According to PBE, a two-dimensional (2D) nanosheet of SnSe (tin monoselenide) (remark: doubtful) has an ionization potential of 5.37 eV. At the PBE level, Mg3Al2N4 (C2/c) (uniaxial strain ε = -3% along [001]) shows an a-axis lattice constant of 10.03 Å, a unit-cell parameter b of 7.375 Å, a cell parameter along the c axis of 5.326 Å, a mass per unit volume of 3.085 g/cc, a mean distance to the closest neighbouring atom of 1.975 Å and a minimum distance from Al to its nearest neighbors of 1.860 Å. In experiments on unstrained Mg3Al2N4 (hexagonal), the density is 3.05 g/cm³.